Computed values

Calculations on hexagonal B2Pt3Y (P6/mmm) with PBEsol yield a bulk modulus of 229 GPa.

Calculations on Ti3CuN2 (P63/mmc) with PBEsol yield a bulk modulus of 194 GPa.

With PET-OMAD-S (machine-learned potential), we obtain for cubic Mo3V (Fm-3m) a bulk modulus of 240 GPa.

Calculations on rhombohedral AsCuSeSn (R3m) with SevenNet-l3i5 (machine-learned potential) yield a bulk modulus of 52 GPa.

With PBEsol, we obtain for Rb2K2AuICl2 (P2/m) a bulk modulus of 14 GPa.

With HSE06, we obtain for PbCdSnTe3 (P3m1) a bulk modulus of 43 GPa.

With PBEsol, we obtain for cubic PdPtScY (F-43m) a bulk modulus of 122 GPa.

With PET-OMat-S+D3(BJ) (machine-learned potential), we obtain for monoclinic GaSb3SeTe5 (Pm) (remark: doubtful: the cell is unstable against strain in DFT) a bulk modulus of 33 GPa.